[r2SCAN] MgSnO3 in R3c: ρ_calc = 5.71 g cm⁻³, energy above the convex hull of competing phases = 5 meV per atom, cohesive energy Ec = 4.99 eV per atom
[r2SCAN] Nb4Sc4F27 in P-1 (remark: the magnetic order is undecided): total magnetic moment per atom = 0.03 Bohr magnetons per atom
[r²SCAN+U] Mn5O8 in R-3m: shear modulus μ = 63 GPa, Young's modulus = 167 GPa
[the RPA on formation and cohesion (on r²SCAN's orbitals)] magnesium molybdate (MgMoO4) in P-1: RPA-calculated E_form = -2.34 eV per atom, cohesive energy in the random-phase approximation = 5.26 eV per atom [experiment: MgMoO4 (C2/m): formation enthalpy = -329.9 kcal/mol (298 K)]
[r2SCAN] Sr6Ce2O9 in C2/m: formation energy = -3.15 eV per atom
[r2SCAN] Hg5Rh12Sc9 in Cmmm: cell volume per atom = 17.1 Å3/atom
[HSEsol] N3H12RbSn4Cl8F4 in P1: theoretical Eg^dir = 3.89 eV, theoretical Eg (with SOC) = 3.72 eV, ρ_calc = 2.81 g cm⁻³, energy above the convex hull of competing phases = 12 meV per atom
[r²SCAN+rVV10] TiZrBa2S6 in P2_1/c: theoretical Eg^dir = 0.74 eV
[r2SCAN] titanium dioxide (TiO2) in C2/m: ρ_calc = 3.78 g cm⁻³, energy above the convex hull of competing phases = 18 meV per atom, cohesive energy Ec = 6.76 eV per atom [experiment: TiO2 (phase not stated): cohesive energy = 1916 kJ/mol (atomization enthalpy from thermochemical formation enthalpies); TiO2 (rutile, P42/mnm): density = 4.26 g/cm³ (specific gravity)]
[r2SCAN] Ni4GaAl3 in Im-3m: cell volume per atom = 11.7 Å3/atom
[r2SCAN] AgLi2SbS4 (001) in I-42m: surface energy per unit area = 0.43 J/m^2
[r²SCAN+rVV10] Sc2AuAgO4 in R-3m (remark: with spin-orbit coupling): energy above the convex hull of competing phases = 32 meV per atom
[r²SCAN+rVV10] BaSi7P10 in P1: shear modulus μ = 43 GPa, Young's modulus = 104 GPa
[r²SCAN+rVV10] Nb2SnBiS4 (0001) in P-3m1: workfunction = 6.03 eV
[r2SCAN] sinhalite (MgAlO4B): bulk elastic modulus = 170 GPa
[G0W0 with spin-orbit coupling] CdHg2MgGe2Si2P8 in P-4: theoretical VBM–CBM gap = 2.01 eV